DFT results

Crystal & Theory & Remark & Shortest adsorbate-to-substrate Ti–Si bond distance [Å] & Nearest-neighbour distance from adsorbate Ti to surface Ti [Å] & Shortest adsorbate-to-substrate C–Ti bond distance [Å] & Shortest adsorbate-to-substrate H–Ti bond distance [Å] & Shortest adsorbate-to-substrate O–Ti bond distance [Å] & r_max(C–C), adsorbate-internal bonds [Å] \\
\hline
Ti(CH3CH(CH2)O)(CH3CH(CH3)O) adsorbed on Si/Ti-terminated Ti5Si3(0001) & rev-vdW-DF2 & the program warned about an electronic state & 2.56 & 2.61 & 2.38 & 2.05 & 2.04 & 1.57 \\